Computed values

When a chlorine atom occupying a fluorine lattice site (Cl_F) in AgTeF6 (space group P-31c, #163) (1 in 24) is calculated with PBEsol, the lattice constant a is 5.750 Å, the lattice constant c is 10.54 Å and the change in volume per atom is 1.261 %.
We ran r2SCAN on a magnesium atom occupying a zinc lattice site (Mg_Zn) (4-fold site) in ThZn4 (space group I4/mmm, #139) (1 in 20) and found that its lattice constant a is 4.269 Å, its lattice constant c is 10.30 Å, its mean distance from the doped site to its 4 nearest neighbours is 2.624 Å and its change in volume per atom is 1.531 %.
In experiments on Mo2GaC (P63/mmc), a = 3.01, c = 13.18 Å (MAX phase) and the density is 8.79 g/cm³ (theoretical density from lattice parameters). When Mo2GaC MAX phase (space group P63/mmc) is calculated with r2SCAN, the lattice constant a is 3.059 Å, the lattice constant c is 13.07 Å, the density is 8.580 g/cm³, the mean distance to the nearest neighbour is 2.273 Å and the shortest distance between two atoms is 2.114 Å.
We ran PBEsol on a (001) slab of LaZn2In (about 8 Å thick (on the ordered crystal's own axes)) and found that its lattice constant a is 4.266 Å, its lattice constant b is 5.275 Å, its mean distance to the nearest neighbour is 2.796 Å and its height between the outermost atoms is 5.252 Å.
We ran r2SCAN on FeCo5Ga2 (space group I4/mmm, #139) and found that its lattice constant a is 4.045 Å and its lattice constant c is 11.33 Å.
We ran PBEsol on Li2US3 (space group C2/m) and found that its lattice constant a is 6.565 Å, its lattice constant b is 11.35 Å and its lattice constant c is 6.423 Å.
When Sc6IrAg5 (space group Immm, #71) is calculated with r2SCAN, the lattice constant a is 4.766 Å, the lattice constant b is 6.789 Å and the lattice constant c is 14.32 Å.
We ran r2SCAN on a cobalt atom occupying a ruthenium lattice site (Co_Ru) in ScHfRuNi (space group F-43m, #216) (1 in 8) and found that its lattice constant a is 6.361 Å, its mean distance from the doped site to its 8 nearest neighbours is 2.726 Å and its change in volume per atom is -0.621 %.
When HfTa2Si2 (space group P4/mbm, #127) is calculated with r2SCAN, the lattice constant a is 6.824 Å and the lattice constant c is 3.483 Å.
When an indium atom occupying a germanium lattice site (In_Ge) in Fe5Ge3 (space group P63/mcm, #193) (1 in 12) is calculated with PBEsol, the lattice constant a is 6.980 Å, the lattice constant c is 4.723 Å, the mean distance from the doped site to its 11 nearest neighbours is 2.736 Å and the change in volume per atom is 3.791 %.
We ran HSE06 on a rhodium atom occupying a silicon lattice site (Rh_Si) in beta-lutetium pyrosilicate (25% Rh) and found that its lattice constant a is 6.635 Å, its lattice constant b is 9.133 Å, its lattice constant c is 4.772 Å, its mean distance from the doped site to its 4 nearest neighbours is 1.900 Å and its change in volume per atom is 1.893 %.
We ran r2SCAN on Ni5AgIn9 (space group P31m, #157) and found that its lattice constant a is 7.670 Å and its lattice constant c is 5.386 Å.